## Cs3TeH in Pm-3m
RS-DDH results
calculated Eg^dir: 3.603 eV

## Li2NaRbS2 in P4mm, #99
r²SCAN results
remark: doubtful
direction-averaged hole mass mh (harmonic mean): 1.151 mₑ

## AlZn3Ag2 in R-3m, #166
r2SCAN+D3(BJ) results
N(E) within ~0.2 eV of EF: 0.260 states/eV per atom

## AlTiCe2O6 in R-3, #148
r²SCAN results
maximum site-projected spin moment: 1.000 μB

## CmNi2 in Fd-3m, #227
TM results
cell volume per atom: 15 Å³/atom

## Ba2C3 in Pnnm, #58
GLLB-SC results
calculated bandgap energy: 2.0 eV

## ordered In0.5Al0.5P in P-4m2, #115, +1% isotropic strain within the (110) plane
SevenNet-l3i5 (machine-learned potential) results
cell volume per atom: 24 Å³/atom

## GaBr in C2/m, #12, constrained to the GaCl lattice
rVV10 results
average nearest-neighbor distance ⟨dNN⟩: 2.526 angstrom
average Br-site bond length (2 nearest neighbors): 2.573 angstrom